Simulation summary

Sn4InPd [P4/mmm]; SCAN+rVV10; formation energy -0.13 eV/atom
C3H6N8O6 [P-1]; HSE06+D3(BJ); min. optical phonon freq. at Γ (imag. as negative) 36.05 cm-1
In3AuAl3Ge2 [P-62m]; MACE-MPA-0 (machine-learned potential); min. optical phonon freq. at Γ (imag. as negative) 31.20 cm-1
PdFeTi2As2 [I-42d], at 2.5 GPa; BLYP; theoretical band gap 0.81 eV